formula  space group  functional  lowest optical phonon at the zone centre (negative if imaginary) [cm⁻¹]
Rb2OsCl4Br2  I4/mmm  SevenNet-l3i5 (machine-learned potential)  18.14
BaIr₂Sn₂  #139  PBEsol  73.27
YGaGe  #156  PBEsol  123.2
TiVZn₄  #123  MACE-MPA-0 (machine-learned potential)  85.42